Calculated properties

Task: estimate the r2SCAN result for MgSn2O5 in Cmcm.
Answer: volume 13.0 A^3/atom

Q: What does r2SCAN give for Ba3Ta4O12 (100) in Im-3m?
A: The r²SCAN adsorption energy E_ads of molecularly adsorbed CH4 is -0.23 eV.